Simulation summary

A Vac_Ge (q = 0) center (next to 3 Ge and 1 Si) in GeSi (Imm2) (32 atoms/cell) was studied in rVV10, where its calculated HOMO-LUMO energy gap ΔEHL equals 0.000 eV.
Within r²SCAN+rVV10, the InSSbSn(11-20) surface (R3m) (film 7.1 angstroms in thickness) is found to have a valence band maximum below the vacuum level of 4.8 eV.
the Ge2Nb3SiTi3(10-10) surface (P-62m) (film 5.9 angstroms in thickness) was studied in HSE06, where its calculated band gap equals 0.0 eV.
Within r2SCAN, a Sr_Y center (site 1 of 2) in yttrium scandium nitride (Y3Sc4N7) (R-3m) (1 in every 9 substituted) is found to have a substitutional energy of 4.0 eV.